formula & method & remark & adatom energy at the step bottom relative to the terrace [eV] \\
\hline
isolated Rh adatom at the B-type step (triangular microfacet) on Ag(111) & r2SCAN+rVV10 & the adatom is metastable, as it's lower once it enters or rearranges the surface & -0.921 \\
isolated Fe adatom at the A-type step (square microfacet) of Pt(111) & DFT-PBEsol & - & -1.097 \\
isolated Cu adatom at the A-type step (square microfacet) of Re(0001) & DFT-PBEsol & - & -0.778 \\
isolated Rh adatom at the B-type step (triangular microfacet) on Ir(111) & r2SCAN+rVV10 & the program warned about an electronic state & -1.052 \\
single Ru adatom at a close-packed step on the Pd(100) surface & RPBE & the adatom is metastable, as it's lower once it enters or rearranges the surface; the slab's magnetism may be an artefact & -0.346 \\
a single Ag adatom at a B step (with a triangular microfacet) of Zn(0001) & r2SCAN+rVV10 & - & -0.922 \\
isolated Pt adatom at the B-type step (triangular microfacet) on Hf(0001) & r2SCAN+rVV10 & the slab's magnetism may be an artefact & -0.512 \\
a single Ag adatom at an A step (with a square microfacet) of Ru(0001) & RPBE & - & -0.482 \\